Simulation summary

rev-vdW-DF2 predicts that the reaction CoH(PF2)* → Co(PF2)* + H* on Al/Co-terminated CoAl(110) has a d<sub>TS</sub>(Co-H), breaking bond of 2.07 angstrom, a magnitude of the TS imaginary frequency with the slab atoms held fixed of 121 cm⁻¹, a net Bader charge on the adsorbate in the activated complex of -1.15 e and an E<sub>ZPE</sub>(TS) − E<sub>ZPE</sub>(IS) of -0.07 eV.